Computed values

amorphous In-Ga-Zn-O (In:Ga:Zn = 1:4:1), O atom (bonded to 2 Ga and 1 Zn; 2.81 Å from the defect) at an O vacancy with one H 3.1 Å away (charge -1; as H on metal; the missing O was bonded to 3 Ga; the metals nearest to the vacant site are Ga at 1.6 Å, Ga at 2.3 Å, Ga at 2.6 Å, Ga at 3.0 Å and Zn at 3.2 Å) | HSE06 on r2SCAN geometries (remark: such values missed their lab check; a learned potential made the glass; it may ionize in a larger cell; metals trap two of the electrons, and in HSE06 such forms are almost never as stable as charge +1; includes a lasting rearrangement of the glass) | quadrupole coupling C_Q of ¹⁷O: 5.81 MHz
(111) facet of In2O3 in the bixbyite structure, hydroxylated to 3.4 bridging OH per nm², surface O atom (bonded to H and In, and to Al of the adsorbate; 0.8 Å above the adsorbate-free surface's top heavy atom) beside the adsorbed product of the step O-H* + AlCl3 → O-AlCl2* + HCl, adsorption density 0.56 nm⁻² | r2SCAN+rVV10 (remark: the product may have lower forms) | bond length O-H: 0.96 Å | bond length O-In: 2.23 Å | bond length O-Al (to the adsorbate): 1.80 Å
InP (F-43m) with Ga on 1.56% of the In sites (3.1×10²⁰ cm⁻³), periodic array of neutral dopants, at the undoped r2SCAN+rVV10 lattice, no spin-orbit coupling | LAK on r2SCAN geometries (remark: not checked against measurements) | dopant scattering potential for electrons (rms matrix element times cell volume, between states 0.93 Å⁻¹ apart and 0.88 eV from the band edge): 66 eV Å³
reaction Co(CO)3(NO)(g) + Si2Cl6(g) + 4 H2(g) → CoSi2(s) + 3 CO(g) + 1/2 N2(g) + 6 HCl(g) + H2O(g) | ωB97M-V with measured sublimation enthalpies and rev-vdW-DF2's formation energy of the solid (remark: this method missed its lab check) | reaction enthalpy at 298 K: 0.04 eV
initially clean Al(111) with 1.2 O atoms added per nm², recoil ejection of AlO from the surface, AlO incl. shared ligands, outward surface-normal recoil of 11.1 eV (one trajectory), 9 Al-Al and 2 O-Al surface bonds, Al 0.76 Å below the top atom, 0.83 nm² cell, 0 K | r2SCAN molecular dynamics | magnetic moment within the AlO's atomic spheres (at 65.92 fs): 0.00 μB | magnetic moment within the AlO's atomic spheres (at 79.43 fs): 0.00 μB | magnetic moment within the AlO's atomic spheres (at 97.04 fs): 0.25 μB | magnetic moment within the AlO's atomic spheres (at 114.08 fs): 0.35 μB
α-Bi2Te3, W in an interstitial position | r2SCAN+rVV10 | Bader charge of the W atom (defect charge +3): 0.87 e | Bader charge of the W atom (defect charge +2): 0.77 e | Bader charge of the W atom (defect charge 0): 0.47 e
Ti-for-Si substitution near the Si4O5N2/Si(001) interface, in the silicon, 3.1 Å away from interface 1 | HISS (remark: one site in one model; shallow levels aren't counted) | stable charge with the Fermi level at the VBM of Si: 0.00 e | stable charge with the Fermi level at the CBM of Si: -1 e
gas-phase ion-pair formation e⁻ + MgCl(NMe2) → MgCl⁻ + NMe2⁺ (rearranged) + e⁻ | B2GP-PLYP-D3(BJ)//ωB97X-D3(BJ) (remark: not checked against measurements) | thermochemical threshold energy at 0 K: 7.08 eV
reaction [InBr2(H2O)4]⁺ (octahedral, singlet) → [InBr2(H2O)3]⁺ (trigonal bipyramidal, singlet) in water, balanced with H2O(l) | ωB97M-V/SMD//B3LYP-D4 with no outer waters (remark: not checked against measurements) | standard Gibbs energy change at 25 °C: 18.0 kJ/mol
low-density non-crystalline InGaZnO4 (mass density 5.53 g/cm³), Ga atom (bonded to 4 O; 3.69 Å from the defect) at an O vacancy (charge 0; the missing O was bonded to 2 In and 2 Ga; nearest metals Ga at 1.8 Å, In at 1.9 Å, Ga at 2.4 Å, In at 2.6 Å and Ga at 3.4 Å) | HSE06 on r2SCAN geometries (remark: such values missed their lab check; a learned potential made the glass) | quadrupole coupling C_Q of ⁷¹Ga: 20.9 MHz
substitutional W on the Ni site at the Σ3 (111)[1-10] symmetric tilt grain boundary of CsCl-type NiAl, area per solute atom of 0.57 nm² | RPBE (remark: not checked against measurements) | segregation energy from a substitutional site in bulk NiAl (negative if bound) (most stable site): -0.33 eV
the gas-phase oxidative addition CuCl + HBr → CuHBrCl | ωB97M-V//ωB97X-D3(BJ) (remark: this method missed its lab check on activation energies) | activation enthalpy at 298 K (from separated reactants, triplet path): 238.2 kJ/mol
amorphous In-Ga-Zn-O (In:Ga:Zn = 2:1:2), O atom (bonded to 2 In and 2 Zn; to 2 In, 1 Ga and 1 Zn without the defect; 3.04 Å from the defect) at an O vacancy holding one H (charge +1; as H on metal; the missing O was bonded to 2 Ga and 1 Zn; nearest metals Ga at 1.7 Å, Zn at 2.1 Å, Ga at 2.8 Å, Zn at 2.9 Å and In at 3.4 Å) | LAK on r2SCAN geometries (remark: such values missed their lab check; a learned potential made the glass; includes a lasting rearrangement of the glass) | quadrupole coupling C_Q of ¹⁷O: 2.32 MHz
amorphous In-Zn mixed oxide with a molar In-to-Zn ratio of 1:1, O atom (bonded to 2 In and 2 Zn at 2.00 to 2.21 Å), defect-free, melt-quenched sample 5 | LAK on r2SCAN geometries (remark: such values missed their lab check; a learned potential made the glass) | quadrupole coupling C_Q of ¹⁷O: 1.18 MHz
oxygen at an interstitial site near the junction of monoclinic-phase HfO2(001) and amorphous SiO2, 2.2 Å into the monoclinic HfO2 from interface 1, bonded to 2 Hf + 1 O at charge +2, bonded to 2 Hf + 1 Si at charge -2 | TASK (remark: one site in one model; the defect moves or rebonds away from this site; not converged with the cell's size; its depth differs with its charge; the same calculation in HSE06 missed its lab check) | transition level above valence band of monoclinic HfO2 (0/-2): 0.95 eV
3C-SiC, Mn at the Si position, total magnetic moment 3 μB for q = 0 and 4 μB for q = -1 | HSE06 (remark: such energies were too low in their lab check) | vertical emission energy if radiative (electron capture at charge 0): 0.25 eV | vertical photoionization energy (electron release from charge -1): 0.95 eV | vertical emission energy if radiative (hole capture at charge -1): 1.28 eV | vertical photoionization energy (hole release from charge 0): 1.98 eV